Within DFT (PBEsol), a neutral missing Sn atom (site 2 of 6) in Sn3Ge3Si (space group Imm2, #44) (28-atom cell, from the pure elements) (remark: doubtful: a label or description may not fit the structure that was computed) is found to have an E_form of 1.74 eV.